Calculated properties

PBEsol on r2SCAN+rVV10 geometries predicts that a slab model of the orthorhombic Pca21 Hf0.5Zr0.5O2 (101) surface (free-standing, 3 cation layers) (polar c axis, alternating Hf/Zr layers, bare surfaces named for the polarization before relaxation) (remark: not checked against measurements) has an E_rel of the parent crystal (reference: bulk monoclinic P21/c) of 55.2 meV per cation.
PBEsol on r2SCAN+rVV10 geometries gives a free-standing (110) film of 6 cation layers cut from tetragonal (P42/nmc) HfO2 (indexed on a 3.6 × 3.6 × 5.2 Å cell, with 1 NH3 taken up on each face per 26 Å² cell) (remark: not checked against measurements) an E_rel of the parent crystal (reference: bulk monoclinic P21/c) of 134.8 meV per cation.
LDA on r2SCAN+rVV10 geometries predicts that a slab model of the orthorhombic Pca21 ZrO2 (011) surface (free-standing, 8 cation layers) (bulk P ∥ c, 1×2 cell, 3 × [F⁻(ads) on the +P face, substitutional F_O on the −P face] per 76 Å² cell) (remark: not checked against measurements) has an E_rel of the parent crystal (reference: bulk monoclinic P21/c) of 40.1 meV per cation.